δ-Al3Pd2 [P-3m1, #164] by r2SCAN (remark: without LO-TO splitting) -> highest optical phonon frequency at Γ 343 cm-1
Cu2CsI3 [Cmcm, #63] by r2SCAN+rVV10 (remark: has imaginary modes; without LO-TO splitting) -> highest optical phonon frequency at Γ 157 cm-1
Ti4Fe2Ba2O13 [C2/m, #12] by r2SCAN+U (remark: without LO-TO splitting) -> highest optical phonon frequency at Γ 863 cm-1
Ag2ZnF5 [Cc] by r2SCAN (remark: has imaginary modes; without LO-TO splitting) -> highest optical phonon frequency at Γ 506 cm-1
NiTi4(PO4)6 [R-3] by r2SCAN+U (remark: without LO-TO splitting) -> highest optical phonon frequency at Γ 1268 cm-1
HfCu2S3 [P2_1/m, #11] by r2SCAN (remark: without LO-TO splitting) -> highest optical phonon frequency at Γ 398 cm-1
Ba2InSbO6 [Fm-3m] by r2SCAN (remark: without LO-TO splitting) -> highest optical phonon frequency at Γ 750 cm-1
AuPdF5 [C2/c, #15] by r2SCAN (remark: has imaginary modes; without LO-TO splitting) -> highest optical phonon frequency at Γ 511 cm-1
SnBa2SbS5 [Cmc2_1, #36] by r2SCAN+rVV10 (remark: has imaginary modes; without LO-TO splitting) -> highest optical phonon frequency at Γ 330 cm-1
ScPbKBr6 [P-31c, #163] by r2SCAN+rVV10 (remark: has imaginary modes; without LO-TO splitting) -> highest optical phonon frequency at Γ 259 cm-1
Ag2GeTeS2 [Imm2] by r2SCAN+rVV10 (remark: without LO-TO splitting) -> highest optical phonon frequency at Γ 399 cm-1
DySBr [Pmmn, #59] by r2SCAN+rVV10 (remark: without LO-TO splitting) -> highest optical phonon frequency at Γ 312 cm-1
InTeSe [P21/c] by r2SCAN+rVV10 (remark: without LO-TO splitting) -> highest optical phonon frequency at Γ 198 cm-1
Ti4Pd3CaO12 [Im-3, #204] by r2SCAN (remark: has imaginary modes; without LO-TO splitting) -> highest optical phonon frequency at Γ 686 cm-1
Fe2Zr3Sc2 [C2/m, #12] by r2SCAN (remark: without LO-TO splitting) -> highest optical phonon frequency at Γ 228 cm-1
RuSbO4 [P21/c] by r2SCAN (remark: without LO-TO splitting) -> highest optical phonon frequency at Γ 731 cm-1